Computed values

crystal	symmetry	system	method	remark	result
Sc3In3GaN7	R3m, rhombohedral	-	DFT-PBEsol	doubtful	static relative permittivity 51.6
WTiCN	R3m, rhombohedral	at 7.5 GPa	optB88-vdW	-	density of states within about 0.2 eV of the Fermi energy 0.347 states/eV per atom; Fermi-surface average of vF 6.090 10⁵ m/s
Sc2AlN	P6_3/mmc, hexagonal	-	DFT (r2SCAN)	-	density of states within about 0.2 eV of the Fermi energy 0.519 states/eV per atom
CaPtZn2	P4/mmm	-	DFT (r2SCAN)	doubtful	Fermi-surface average of vF 8.031 10⁵ m/s
HfW	Fd-3m, cubic	-	hybrid DFT (HSE06)	-	average volume per atom 18.2 Å³ per atom
Zn3Cd3SeTe5	P3m1	-	DFT (r2SCAN)	-	formation energy from the elements -0.55 eV per atom
RbScGeCl6	P312, trigonal	-0.75% biaxial strain in the (10-10) plane	evGW0@r2SCAN	-	theoretical minimum direct energy gap 6.476 eV
InGeS3	P-31m, trigonal	-	rVV10	-	theoretical bandgap 0.71 eV